{"formula": "Ga3ScIn2N6", "sg": "Cm", "xc": "LDA", "remark": "doubtful: it includes the strain energy of another functional's geometry", "energy of mixing from InGa2N3 and InSc2N3 in the Cm structure [meV/atom]": 27.16}